Simulation summary

| Crystal | Space group | Theory | Magnetic moment per atom [μB/atom] |
|---|---|---|---|
| HgAl2SiAs4 | Pmn21 | HSE06 | 0.00 |